Computed values

r²SCAN+rVV10 gives a (0001)-oriented surface of HgGa4P4Se (R3m) (remark: may be polar) a surface energy per unit area of 0.91 J m⁻².
r²SCAN gives a (310)-oriented surface of Zr2Se (Pnnm) a surface energy per unit area of 1.36 J m⁻².
r²SCAN+rVV10 gives the (02-21) surface of Cs3Tb2Br9 (R-3c) a surface energy per unit area of 0.22 J m⁻².
PBEsol gives a (113)-oriented surface of Y2NiGaSn5 (Amm2) (treated as non-magnetic) a surface energy per unit area of 0.93 J m⁻².
r²SCAN predicts that a (210)-oriented surface of Sc2Au2Sn (P4/mbm) has a surface energy per unit area of 1.23 J m⁻².
r²SCAN+rVV10 predicts that a (11-2)-oriented surface of BaAu2Sb2 (P2_1/m) has a surface energy per unit area of 0.65 J m⁻².
r²SCAN gives a (100)-oriented surface of ordered PbZr0.75Ti0.25O3 (Pm) a surface energy per unit area of 0.94 J m⁻².
r²SCAN+U+rVV10 predicts that a (101)-oriented surface of PdSc4O8 (Cmmm) has a surface energy per unit area of 0.49 J m⁻².
r²SCAN predicts that a (010)-oriented surface of CaPtO3 (Cmcm) has a surface energy per unit area of 1.66 J m⁻².
r²SCAN predicts that the (021) surface of ScPtZn2 (Pmmn) has a surface energy per unit area of 1.30 J m⁻².
r²SCAN predicts that a (0001)-oriented surface of PrMg2Ni9 (R-3m) has a surface energy per unit area of 1.88 J m⁻².
r²SCAN predicts that a (012)-oriented surface of BaAu2In2 (Pnma) has a surface energy per unit area of 0.72 J m⁻².
r²SCAN gives the (211) surface of Pt6InSn (Fm-3m) a surface energy per unit area of 1.67 J m⁻².
r²SCAN predicts that the (10-11) surface of Ti2SnN (P63/mmc) has a surface energy per unit area of 1.40 J m⁻².
r²SCAN predicts that a (11-3)-oriented surface of Gd2NiPtO6 (P2_1/c) has a surface energy per unit area of 1.57 J m⁻².
r²SCAN predicts that a (001)-oriented surface of Sr2Al6O11 (Pnnm) has a surface energy per unit area of 1.74 J m⁻².